Relaxed structures from a DFT study of interstitial H in amorphous In-Hf-Zn oxide (In:Hf:Zn = 3:1:2)

They can include metastable forms and reference structures, such as a clean host or a free molecule. Learned potentials proposed many of the starting structures, and made any amorphous part.

A periodic cell (HHf10In30O85Zn20, charge +1), relaxed in r2SCAN:
146
Lattice="12.2033 0 0 0 12.2033 0 0 0 12.2033" pbc="T T T"
O 12.152 4.983 0.031
In 0.523 0.353 0.319
O 6.525 8.374 0.312
O 11.473 10.869 0.518
O 8.273 1.344 0.701
In 10.086 5.593 0.682
Zn 3.137 1.992 0.814
O 2.983 5.419 0.932
O 1.342 8.554 1.183
O 2.474 12.119 1.202
In 12.057 3.108 1.275
O 8.207 6.315 1.266
O 5.169 2.059 1.425
Zn 8.635 3.063 1.404
Hf 1.046 6.264 1.353
In 6.517 0.384 1.49
In 5.121 9.261 1.469
O 7.718 10.684 1.503
In 8.272 8.475 1.568
O 5.78 5.67 1.73
O 11.334 7.03 1.796
In 11.611 9.194 1.788
O 10.268 3.937 2
O 12.007 1.192 2.3
O 5.165 11.074 2.434
O 0.566 4.598 2.642
Hf 4.039 5.956 2.638
O 2.643 2.171 2.705
O 7.541 3.776 2.782
O 4.167 8.028 2.753
O 9.783 9.234 2.844
Zn 2.296 8.706 2.891
In 2.376 0.152 3.221
O 2.055 6.669 3.178
In 8.691 11.191 3.219
Zn 4.536 2.358 3.308
Hf 7.314 5.796 3.275
O 7.416 0.848 3.391
O 7.288 7.873 3.399
Zn 1.874 3.615 3.74
O 3.751 4.295 3.789
O 0.194 8.921 3.771
O 9.318 5.958 3.975
O 2.937 10.293 3.968
In 10.903 4.428 4.12
In 10.614 7.646 4.217
Hf 11.491 1.096 4.255
O 9.813 2.421 4.294
O 5.391 6.175 4.335
O 4.086 0.54 4.403
Hf 7.66 2.543 4.384
Hf 4.953 10.916 4.416
O 10.221 11.723 4.432
O 7.164 10.687 4.609
O 0.903 12.056 4.644
O 0.392 2.837 4.766
O 5.605 2.604 5.001
Zn 1.568 6.539 5.11
O 7.142 4.575 5.172
O 11.887 6.178 5.237
Zn 4.132 7.6 5.308
In 1.211 9.998 5.252
In 7.297 8.634 5.359
Hf 4.949 4.545 5.554
O 5.119 9.178 5.583
O 9.495 8.638 5.736
Zn 10.33 10.439 5.94
H 1.996 0.135 6.036
O 3.287 5.935 6.012
O 2.271 8.311 6.005
O 8.043 1.783 6.311
O 10.169 4.254 6.261
O 3.317 3.207 6.361
O 5.38 11.768 6.373
In 7.596 11.872 6.404
In 4.35 1.394 6.479
Zn 9.936 2.372 6.455
O 11.459 1.228 6.58
In 8.338 5.233 6.729
O 12.038 10.075 6.723
In 1.083 2.269 6.829
O 2.361 0.509 6.866
O 7.287 7.068 6.874
O 7.357 9.78 7.241
O 9.443 11.463 7.297
O 0.973 4.244 7.366
In 11.547 5.505 7.367
O 5.218 4.912 7.642
Zn 8.951 8.104 7.621
In 5.347 10.079 7.674
In 2.933 4.694 7.853
In 2.568 7.943 8.049
O 9.665 6.285 8.054
Zn 10.722 0.362 8.25
Zn 7.938 2.005 8.36
O 7.801 3.998 8.426
Zn 6.026 6.654 8.375
O 0.331 7.167 8.37
O 7.217 0.152 8.479
O 4.781 1.994 8.541
O 4.767 8.23 8.456
In 11.912 9.209 8.565
Zn 8.351 10.685 8.862
O 1.256 1.597 9.056
O 9.738 1.849 9.119
O 3.009 6.291 9.129
O 9.768 9.145 9.134
O 1.833 9.568 9.1
Zn 5.908 3.723 9.16
Zn 1.307 11.784 9.235
O 11.599 11.271 9.428
O 11.379 4.599 9.502
O 4.624 10.909 9.494
Zn 3.107 2.133 9.626
In 9.134 4.973 9.802
In 5.743 0.505 9.866
O 2.459 3.944 10.008
O 7.328 6.446 10.047
O 7.226 9.529 10.118
In 0.371 3.093 10.368
In 12.005 6.501 10.395
O 7 2.139 10.492
Zn 8.605 7.987 10.454
In 5.265 8.932 10.492
O 11.927 8.752 10.771
O 9.084 11.759 10.812
O 5.21 4.428 10.994
Hf 3.313 5.584 11.037
O 9.975 6.54 10.995
Hf 10.546 10.321 11.018
Hf 9.162 1.7 11.094
O 1.681 11.355 11.089
O 4.028 1.424 11.179
O 4.658 7.028 11.164
In 1.743 9.113 11.322
O 1.63 6.84 11.434
O 9.056 3.792 11.598
O 11.162 1.795 11.65
Zn 7.637 10.635 11.717
In 3.691 11.604 11.727
O 5.886 11.694 11.843
Zn 5.65 2.755 11.872
In 6.441 6.167 11.987
O 9.315 9.092 12.014
O 3.802 9.527 11.977
O 1.39 2.357 12.193

A periodic cell (HHf10In30O85Zn20, charge +1), relaxed in HSE06:
146
Lattice="12.2033 0 0 0 12.2033 0 0 0 12.2033" pbc="T T T"
O 1.373 2.352 -0.001
O 12.157 4.981 0.04
In 0.507 0.351 0.348
O 6.525 8.382 0.342
O 11.478 10.85 0.527
O 8.257 1.357 0.691
In 10.099 5.617 0.699
Zn 3.125 1.982 0.82
O 2.994 5.437 0.921
O 1.341 8.555 1.183
O 2.465 12.118 1.211
In 12.049 3.119 1.274
Hf 1.052 6.26 1.349
O 8.218 6.33 1.27
O 5.169 2.044 1.411
Zn 8.634 3.078 1.394
In 5.099 9.273 1.446
In 6.524 0.382 1.486
O 7.738 10.697 1.514
In 8.266 8.486 1.588
O 5.795 5.677 1.723
O 11.35 7.036 1.781
In 11.616 9.186 1.802
O 10.271 3.949 1.988
O 11.991 1.209 2.292
O 5.18 11.058 2.437
O 0.564 4.595 2.642
Hf 4.052 5.962 2.631
O 2.646 2.155 2.714
O 4.172 8.03 2.723
O 7.544 3.777 2.787
O 9.791 9.225 2.847
Zn 2.305 8.7 2.886
In 2.401 0.142 3.228
O 2.069 6.666 3.175
In 8.688 11.196 3.232
Zn 4.543 2.367 3.292
Hf 7.33 5.8 3.271
O 7.427 0.852 3.381
O 7.32 7.87 3.433
Zn 1.875 3.607 3.727
O 3.761 4.295 3.775
O 0.192 8.91 3.782
O 9.344 5.956 3.952
O 2.941 10.289 3.978
In 10.9 4.432 4.12
Hf 11.498 1.097 4.248
In 10.608 7.646 4.229
O 9.82 2.427 4.294
O 5.397 6.173 4.321
O 4.107 0.535 4.391
Hf 7.66 2.543 4.383
Hf 4.967 10.913 4.418
O 10.233 11.72 4.415
O 7.175 10.698 4.626
O 0.907 12.046 4.618
O 0.391 2.831 4.769
O 5.613 2.61 4.991
Zn 1.56 6.563 5.104
O 7.157 4.581 5.176
O 11.881 6.18 5.243
In 1.21 9.995 5.248
Zn 4.138 7.603 5.324
In 7.311 8.641 5.378
Hf 4.95 4.55 5.547
O 5.134 9.177 5.579
O 9.503 8.638 5.742
Zn 10.342 10.446 5.942
H 1.98 0.191 5.984
O 3.292 5.941 5.999
O 2.273 8.321 6.026
O 8.039 1.773 6.309
O 10.165 4.261 6.259
Zn 9.93 2.377 6.436
O 3.36 3.238 6.364
O 5.364 11.772 6.374
In 7.582 11.872 6.421
In 4.348 1.407 6.464
O 11.449 1.229 6.58
O 12.049 10.056 6.726
O 2.35 0.577 6.801
In 1.051 2.279 6.835
In 8.33 5.214 6.752
O 7.315 7.066 6.882
O 7.335 9.785 7.24
O 9.425 11.45 7.289
O 0.981 4.247 7.35
In 11.548 5.495 7.37
O 5.227 4.933 7.64
Zn 8.99 8.072 7.617
In 5.34 10.087 7.666
In 2.934 4.71 7.834
O 9.67 6.25 8.066
In 2.563 7.95 8.06
Zn 10.69 0.351 8.246
Zn 7.926 1.994 8.37
O 7.805 3.997 8.441
Zn 6.033 6.67 8.373
O 0.307 7.163 8.375
O 4.76 8.245 8.444
O 7.204 0.136 8.484
O 4.782 1.984 8.531
In 11.919 9.208 8.574
Zn 8.335 10.659 8.862
O 1.253 1.608 9.059
O 9.722 1.834 9.119
O 3.003 6.291 9.114
O 9.766 9.13 9.137
O 1.827 9.537 9.133
Zn 5.9 3.733 9.155
Zn 1.254 11.823 9.299
O 11.58 11.255 9.423
O 11.401 4.587 9.512
O 4.629 10.907 9.481
Zn 3.115 2.148 9.619
In 9.142 4.962 9.818
In 5.732 0.498 9.864
O 2.457 3.952 10.003
O 7.338 6.437 10.073
O 7.208 9.513 10.13
In 0.381 3.09 10.382
In 12.006 6.492 10.391
O 6.986 2.121 10.481
Zn 8.606 7.976 10.472
In 5.246 8.949 10.473
O 11.92 8.746 10.772
O 9.084 11.74 10.821
O 5.2 4.433 10.995
Hf 3.318 5.592 11.025
O 9.992 6.517 11.003
Hf 10.54 10.303 11.03
Hf 9.165 1.688 11.095
O 4.665 7.043 11.143
O 1.666 11.35 11.118
O 4.013 1.407 11.17
In 1.727 9.11 11.329
O 1.624 6.837 11.425
O 11.167 1.775 11.639
O 9.059 3.769 11.582
Zn 7.628 10.624 11.724
In 3.676 11.608 11.737
O 5.869 11.689 11.85
Zn 5.645 2.749 11.857
In 6.431 6.197 11.992
O 9.305 9.083 12.024
O 3.793 9.537 11.96

A periodic cell (Hf10In30O85Zn20), relaxed in r2SCAN:
145
Lattice="12.2033 0 0 0 12.2033 0 0 0 12.2033" pbc="T T T"
O 6.569 8.347 0.381
O 11.546 10.841 0.473
In 10.106 5.5 0.628
O 8.311 1.357 0.694
Zn 3.102 2.042 0.791
O 3.019 5.37 0.937
O 1.402 8.557 1.173
O 2.276 12.087 1.177
In 12.074 2.947 1.33
Hf 1.042 6.169 1.308
O 8.25 6.26 1.308
O 5.164 2.017 1.422
In 6.571 0.388 1.457
Zn 8.686 2.989 1.521
In 5.108 9.117 1.513
O 7.761 10.71 1.492
O 11.368 6.991 1.624
In 8.305 8.449 1.589
O 5.735 5.691 1.743
In 11.662 9.151 1.775
O 10.301 3.906 2.01
O 5.119 11.05 2.294
O 12.065 1.208 2.541
O 0.59 4.558 2.544
O 2.619 2.277 2.656
Hf 3.983 5.911 2.687
O 7.522 3.747 2.816
O 9.82 9.244 2.826
O 4.113 8.008 2.911
Zn 2.231 8.858 2.902
O 2.017 6.66 3.106
In 2.052 0.301 3.18
Hf 7.305 5.757 3.248
In 8.712 11.203 3.22
Zn 4.49 2.28 3.316
O 7.382 0.839 3.39
O 7.292 7.866 3.382
Zn 1.806 3.664 3.799
O 0.192 8.843 3.806
O 2.863 10.409 3.905
O 3.63 4.372 3.965
O 9.259 5.949 4.036
In 10.819 4.413 4.167
In 10.448 7.718 4.247
O 9.728 2.452 4.291
O 5.463 6.072 4.254
Hf 4.917 11.019 4.29
O 3.892 0.561 4.351
Hf 11.377 1.162 4.446
Hf 7.632 2.508 4.455
O 7.184 10.678 4.549
O 10.171 11.736 4.516
Zn 1.093 7.224 4.744
O 0.259 3.015 4.808
O 0.9 0.073 4.878
O 5.526 2.598 4.962
Zn 4.011 7.713 5.071
O 7.155 4.517 5.23
O 11.723 6.254 5.187
In 7.223 8.691 5.322
O 5.053 9.27 5.417
Hf 5.04 4.528 5.532
In 1.612 10.433 5.679
O 9.409 8.716 5.768
O 2.227 8.335 5.895
Zn 10.406 10.445 5.998
O 5.543 11.889 6.145
O 3.818 6.184 6.309
O 8.023 1.794 6.375
O 3.008 2.914 6.441
O 10.181 4.253 6.352
In 7.658 11.86 6.417
In 4.08 1.131 6.49
O 11.383 1.338 6.66
In 8.361 5.312 6.71
O 12.107 10.023 6.734
O 7.157 7.058 6.75
In 0.882 2.567 6.873
Zn 9.823 2.464 6.982
O 3.015 11.316 7.08
O 1.101 4.597 7.242
O 7.222 9.792 7.248
In 11.539 5.656 7.307
In 5.106 10.211 7.449
O 9.477 11.432 7.383
Zn 5.409 6.713 7.541
Zn 8.837 8.214 7.646
O 5.252 4.621 7.676
In 2.499 7.676 7.878
In 3.046 4.47 7.968
O 9.62 6.412 8.016
Zn 10.844 0.315 8.342
O 0.319 7.247 8.343
O 4.635 8.316 8.28
Zn 7.693 2.034 8.449
O 7.905 4.037 8.408
O 7.144 0.119 8.49
O 4.393 1.528 8.515
In 11.996 9.335 8.646
O 1.075 1.887 8.925
Zn 8.271 10.675 8.897
O 9.666 1.868 9.024
Zn 2.598 11.115 8.984
O 3.153 6.192 9.111
O 9.765 9.151 9.182
O 1.965 9.251 9.157
Zn 6.275 4.554 9.4
O 11.411 4.683 9.389
O 4.591 10.821 9.46
O 11.606 11.28 9.598
Zn 2.9 1.951 9.675
In 9.263 4.956 9.781
In 5.648 0.48 9.856
O 2.541 3.899 10.081
O 7.21 9.402 10.132
O 7.436 6.187 10.22
In 5.209 8.874 10.32
In 0.356 3.24 10.428
In 12.033 6.571 10.36
O 7.003 2.086 10.48
Zn 8.613 7.906 10.46
O 11.973 8.754 10.799
O 9.022 11.725 10.824
O 1.986 11.329 10.851
O 10.042 6.535 10.993
Hf 10.497 10.294 11.023
Hf 9.141 1.67 11.058
O 5.258 4.463 11.09
Hf 3.368 5.564 11.051
O 3.988 1.408 11.239
O 4.697 7.041 11.16
In 1.817 9.059 11.34
O 1.652 6.777 11.421
O 11.153 1.695 11.603
O 9.166 3.739 11.552
Zn 7.588 10.532 11.721
Zn 5.61 2.702 11.81
O 5.915 11.705 11.803
In 0.574 0.248 12.023
O 9.297 9.029 12.033
O 3.872 9.491 12.003
In 3.779 11.594 12.017
O 1.36 2.277 12.134
O 12.18 4.82 12.134
In 6.472 6.19 12.075

A periodic cell (Hf10In30O85Zn20), relaxed in HSE06:
145
Lattice="12.2033 0 0 0 12.2033 0 0 0 12.2033" pbc="T T T"
O 6.558 8.345 0.423
O 11.558 10.823 0.47
In 10.123 5.51 0.641
O 8.309 1.365 0.69
Zn 3.1 2.03 0.804
O 3.046 5.415 0.917
O 1.401 8.579 1.166
O 2.297 12.101 1.188
In 12.102 2.975 1.342
Hf 1.063 6.174 1.296
O 8.265 6.274 1.3
O 5.172 2.009 1.418
In 6.576 0.392 1.454
Zn 8.717 2.989 1.526
In 5.082 9.148 1.492
O 7.765 10.722 1.505
O 11.393 6.994 1.587
In 8.299 8.459 1.599
O 5.758 5.679 1.732
In 11.659 9.137 1.779
O 10.332 3.917 2.014
O 5.132 11.046 2.315
O 12.067 1.224 2.519
O 0.647 4.567 2.517
O 2.629 2.265 2.675
Hf 4.01 5.922 2.679
O 7.549 3.745 2.821
O 9.823 9.234 2.819
O 4.138 8.014 2.896
Zn 2.235 8.842 2.9
O 2.039 6.681 3.103
In 2.085 0.293 3.19
Hf 7.336 5.76 3.229
In 8.699 11.204 3.234
Zn 4.5 2.28 3.314
O 7.392 0.84 3.383
O 7.343 7.859 3.415
Zn 1.817 3.667 3.803
O 0.171 8.814 3.798
O 2.864 10.396 3.919
O 3.644 4.388 3.961
O 9.293 5.943 3.996
In 10.798 4.405 4.199
O 5.496 6.064 4.225
O 9.733 2.45 4.305
In 10.435 7.715 4.252
Hf 4.923 11.015 4.303
O 3.897 0.553 4.371
Hf 11.393 1.163 4.424
Hf 7.632 2.508 4.455
O 10.191 11.734 4.477
O 7.188 10.688 4.574
Zn 1.077 7.212 4.738
O 0.896 0.05 4.844
O 0.251 3.024 4.801
O 5.54 2.622 4.939
Zn 3.989 7.735 5.072
O 7.185 4.523 5.237
O 11.705 6.253 5.202
In 7.227 8.693 5.335
O 5.062 9.268 5.422
Hf 5.069 4.548 5.512
In 1.605 10.428 5.68
O 9.408 8.716 5.766
O 2.211 8.326 5.91
Zn 10.408 10.455 5.98
O 5.523 11.886 6.164
O 3.843 6.184 6.275
O 8.01 1.783 6.377
O 10.166 4.256 6.368
In 7.633 11.859 6.439
In 4.035 1.097 6.515
O 2.974 2.876 6.474
O 11.394 1.338 6.65
O 12.106 10.014 6.729
In 8.344 5.296 6.752
O 7.16 7.054 6.757
In 0.862 2.581 6.888
Zn 9.819 2.447 6.952
O 2.991 11.312 7.077
O 1.094 4.604 7.23
In 11.531 5.652 7.315
O 7.201 9.792 7.251
O 9.457 11.425 7.36
Zn 5.391 6.731 7.53
In 5.102 10.212 7.452
Zn 8.851 8.194 7.635
O 5.245 4.63 7.669
In 3.041 4.485 7.939
In 2.477 7.697 7.892
O 9.619 6.394 8.025
Zn 10.816 0.303 8.334
O 0.303 7.248 8.349
O 4.611 8.335 8.273
O 7.907 4.039 8.438
O 7.135 0.105 8.502
O 4.38 1.492 8.523
Zn 7.697 2.024 8.461
In 11.974 9.327 8.637
O 1.071 1.917 8.933
Zn 8.257 10.654 8.897
O 9.656 1.854 9.02
Zn 2.584 11.108 8.992
O 3.153 6.201 9.079
O 9.743 9.138 9.182
O 1.938 9.255 9.165
Zn 6.271 4.568 9.403
O 11.416 4.683 9.399
O 4.578 10.825 9.454
O 11.581 11.247 9.568
Zn 2.906 1.981 9.678
In 9.272 4.95 9.803
In 5.645 0.474 9.861
O 2.545 3.923 10.062
O 7.184 9.395 10.149
O 7.452 6.179 10.249
In 5.19 8.888 10.305
In 0.355 3.239 10.437
In 12.032 6.568 10.361
O 6.996 2.069 10.479
Zn 8.611 7.9 10.477
O 11.961 8.747 10.788
O 9.024 11.713 10.829
O 1.955 11.332 10.871
Hf 3.372 5.582 11.028
O 10.056 6.52 11.003
Hf 10.499 10.286 11.021
Hf 9.152 1.661 11.061
O 5.25 4.471 11.088
O 4.712 7.052 11.126
O 3.982 1.407 11.242
In 1.788 9.076 11.341
O 1.652 6.788 11.403
O 11.162 1.67 11.587
O 9.187 3.723 11.55
Zn 7.586 10.531 11.728
Zn 5.608 2.704 11.804
O 5.896 11.703 11.812
O 9.281 9.036 12.035
O 3.858 9.502 11.985
In 3.762 11.6 11.992
In 0.569 0.256 12.079
O 1.355 2.279 12.143
O 12.195 4.819 12.128
In 6.463 6.212 12.077

A periodic cell (HHf10In30O85Zn20, charge +1), relaxed in r2SCAN:
146
Lattice="12.2033 0 0 0 12.2033 0 0 0 12.2033" pbc="T T T"
O 6.495 8.412 0.404
O 11.485 10.82 0.488
In 9.992 5.414 0.551
Zn 2.929 2.84 0.678
O 8.383 1.391 0.764
O 2.995 4.99 0.89
O 1.99 11.718 1.107
O 1.391 8.423 1.188
In 11.96 2.855 1.266
Hf 0.951 6.065 1.305
O 8.199 6.266 1.284
In 6.638 0.389 1.465
In 4.967 9.191 1.462
O 7.762 10.721 1.499
O 5.591 2.344 1.604
O 11.331 6.908 1.623
In 8.247 8.451 1.604
O 5.706 5.614 1.662
In 11.652 9.104 1.733
H 6.305 2.935 2.004
O 10.279 3.932 2.009
Zn 8.945 2.587 2.093
O 5.082 11.141 2.27
O 2.663 2.193 2.492
O 0.572 4.433 2.492
O 12.026 1.21 2.571
Hf 3.976 5.814 2.648
O 7.46 3.669 2.83
O 4.085 7.941 2.839
O 9.816 9.209 2.816
Zn 2.206 8.83 2.884
In 1.96 0.251 3.028
O 2.019 6.524 3.048
Hf 7.29 5.71 3.193
In 8.732 11.158 3.244
O 7.407 0.838 3.414
Zn 4.386 2.222 3.402
O 7.297 7.808 3.395
Zn 1.788 3.548 3.728
O 0.215 8.797 3.774
O 3.609 4.261 3.932
O 2.894 10.35 3.877
O 9.683 2.423 4.133
O 9.214 5.896 4.107
O 5.443 5.962 4.149
In 10.843 4.39 4.152
In 10.438 7.69 4.23
Hf 4.886 11.047 4.285
O 3.783 0.542 4.361
Hf 11.366 1.118 4.482
O 7.18 10.671 4.547
Hf 7.542 2.482 4.574
O 10.12 11.723 4.595
Zn 1.127 7.17 4.696
O 0.263 2.979 4.8
O 0.858 12.177 4.767
O 5.495 2.542 5.005
Zn 3.987 7.741 5.012
O 11.732 6.234 5.14
O 7.112 4.479 5.259
In 7.242 8.683 5.302
O 5.069 9.265 5.377
Hf 5.002 4.508 5.53
In 1.606 10.397 5.634
O 9.442 8.729 5.755
O 2.199 8.302 5.899
Zn 10.436 10.44 6.08
O 5.557 11.91 6.128
O 3.878 6.211 6.224
O 10.231 4.229 6.335
O 8.101 1.777 6.392
In 7.703 11.84 6.425
O 3 2.855 6.476
In 4.017 1.051 6.575
O 11.383 1.327 6.642
In 8.427 5.363 6.586
O 7.155 7.053 6.701
O 12.157 10.11 6.833
In 0.847 2.625 6.87
O 3.046 11.245 7.022
Zn 9.87 2.491 7.086
O 1.163 4.659 7.193
O 7.28 9.787 7.248
In 11.588 5.702 7.281
In 5.156 10.169 7.4
Zn 5.41 6.712 7.469
O 9.518 11.448 7.466
Zn 8.867 8.278 7.646
O 5.202 4.587 7.658
O 9.646 6.461 7.936
In 2.511 7.675 7.897
In 3.048 4.344 8.049
O 7.91 4.078 8.331
O 4.633 8.291 8.265
Zn 10.919 0.347 8.411
O 0.355 7.302 8.368
O 7.138 0.172 8.462
Zn 7.715 2.07 8.46
O 4.23 1.441 8.655
In 12.072 9.398 8.738
O 0.917 1.964 8.899
O 9.688 1.884 9.045
Zn 8.287 10.752 8.952
Zn 2.717 11.131 8.952
O 3.16 6.148 9.096
O 9.819 9.182 9.215
Zn 6.297 4.659 9.317
O 11.409 4.756 9.322
O 2.044 9.285 9.286
O 4.691 10.805 9.379
In 9.254 5.028 9.677
In 5.654 0.476 9.848
O 11.687 11.357 9.769
Zn 2.733 1.774 9.892
O 2.531 3.838 10.117
O 7.199 9.43 10.14
O 7.388 6.27 10.17
In 5.177 8.914 10.307
In 0.263 3.282 10.406
In 11.994 6.59 10.364
O 7.003 2.08 10.482
Zn 8.59 7.939 10.45
O 2.235 12.053 10.57
O 8.976 11.715 10.825
O 12.023 8.755 10.857
O 5.292 4.555 11.018
Hf 3.375 5.522 11.017
O 10 6.56 10.964
Hf 9.102 1.756 11.096
Hf 10.431 10.282 11.061
O 4.553 7.144 11.256
O 9.188 3.789 11.396
In 1.901 8.843 11.4
O 1.642 6.663 11.457
O 4.015 1.724 11.623
O 11.085 1.681 11.646
Zn 7.528 10.542 11.735
In 0.511 0.196 11.815
Zn 5.661 2.795 11.758
O 5.853 11.805 11.827
O 3.796 9.689 11.946
In 6.427 6.267 12.037
O 1.26 2.268 12.078
O 12.087 4.79 12.087
O 9.268 9.001 12.064
In 3.693 11.851 12.141

A periodic cell (HHf10In30O85Zn20, charge +1), relaxed in HSE06:
146
Lattice="12.2033 0 0 0 12.2033 0 0 0 12.2033" pbc="T T T"
O 6.489 8.406 0.438
O 11.523 10.798 0.469
In 10.007 5.418 0.555
Zn 2.926 2.84 0.694
O 8.378 1.392 0.758
O 3.008 5.021 0.877
O 2.023 11.761 1.138
O 1.389 8.44 1.175
In 11.966 2.877 1.27
Hf 0.968 6.069 1.294
O 8.211 6.274 1.269
In 4.955 9.206 1.449
In 6.649 0.385 1.469
O 7.771 10.729 1.511
O 5.602 2.328 1.603
O 5.719 5.618 1.649
O 11.347 6.91 1.575
In 8.248 8.454 1.604
In 11.647 9.086 1.728
H 6.306 2.918 1.999
O 10.292 3.931 2.005
Zn 8.941 2.596 2.084
O 5.098 11.123 2.289
O 2.671 2.211 2.513
O 0.593 4.445 2.471
O 12.045 1.231 2.564
Hf 3.997 5.829 2.645
O 7.463 3.668 2.837
O 4.098 7.95 2.827
O 9.819 9.197 2.804
Zn 2.199 8.817 2.884
In 1.979 0.278 3.05
O 2.032 6.541 3.046
Hf 7.32 5.716 3.167
In 8.723 11.152 3.257
O 7.426 0.841 3.408
Zn 4.394 2.23 3.412
O 7.335 7.809 3.412
Zn 1.788 3.574 3.732
O 0.194 8.765 3.754
O 3.617 4.287 3.939
O 2.893 10.332 3.903
O 9.248 5.895 4.046
O 9.689 2.427 4.141
O 5.48 5.955 4.12
In 10.821 4.388 4.172
In 10.425 7.686 4.228
Hf 4.878 11.042 4.294
O 3.786 0.54 4.367
Hf 11.379 1.126 4.469
O 10.161 11.714 4.541
Hf 7.549 2.484 4.574
O 7.188 10.681 4.574
Zn 1.107 7.163 4.697
O 0.253 2.997 4.802
O 0.868 12.181 4.763
O 5.507 2.566 4.995
Zn 3.963 7.772 5.015
O 11.712 6.235 5.156
O 7.143 4.483 5.266
In 7.242 8.684 5.308
O 5.079 9.268 5.387
Hf 5.032 4.533 5.511
In 1.607 10.404 5.645
O 9.436 8.725 5.745
O 2.186 8.297 5.913
Zn 10.436 10.445 6.048
O 5.531 11.906 6.144
O 3.905 6.218 6.187
O 10.209 4.235 6.344
O 8.085 1.764 6.396
In 7.673 11.836 6.441
O 2.969 2.813 6.518
In 3.986 1.026 6.603
O 11.387 1.332 6.635
In 8.403 5.342 6.64
O 7.159 7.05 6.704
O 12.152 10.082 6.809
In 0.834 2.625 6.882
O 3.025 11.246 7.035
Zn 9.861 2.48 7.068
O 1.151 4.654 7.191
In 11.579 5.695 7.286
O 7.256 9.781 7.25
In 5.15 10.168 7.406
O 9.494 11.433 7.428
Zn 5.395 6.736 7.458
Zn 8.876 8.259 7.629
O 5.193 4.602 7.652
O 9.643 6.443 7.946
In 2.491 7.695 7.911
In 3.04 4.359 8.028
O 4.609 8.306 8.262
Zn 10.877 0.325 8.393
O 7.911 4.075 8.362
O 0.342 7.3 8.368
O 7.133 0.15 8.472
Zn 7.719 2.052 8.476
O 4.228 1.394 8.675
In 12.053 9.387 8.716
O 0.923 1.994 8.911
Zn 8.278 10.723 8.945
O 9.681 1.869 9.041
Zn 2.705 11.131 8.975
O 3.153 6.156 9.072
O 9.793 9.168 9.211
Zn 6.29 4.668 9.32
O 11.413 4.761 9.33
O 2.022 9.287 9.289
O 4.68 10.8 9.381
In 9.261 5.02 9.699
O 11.66 11.313 9.71
In 5.663 0.455 9.855
Zn 2.735 1.78 9.898
O 2.543 3.857 10.098
O 7.399 6.26 10.193
O 7.174 9.425 10.158
In 5.163 8.922 10.298
In 0.289 3.305 10.407
In 11.989 6.592 10.362
O 7.005 2.057 10.483
Zn 8.589 7.936 10.463
O 2.202 12.052 10.6
O 12.015 8.746 10.836
O 8.987 11.704 10.825
O 5.285 4.559 11.018
Hf 3.38 5.534 10.999
O 10.008 6.548 10.97
Hf 10.451 10.278 11.047
Hf 9.122 1.742 11.102
O 4.567 7.152 11.228
O 9.216 3.774 11.396
O 1.644 6.673 11.438
In 1.882 8.846 11.393
O 4.004 1.726 11.633
O 11.094 1.649 11.669
Zn 5.658 2.788 11.745
Zn 7.548 10.538 11.742
O 5.837 11.808 11.841
In 0.525 0.218 11.89
O 3.778 9.692 11.943
In 6.421 6.282 12.035
O 1.253 2.292 12.086
O 12.101 4.793 12.077
O 9.258 9.018 12.06
In 3.686 11.856 12.129
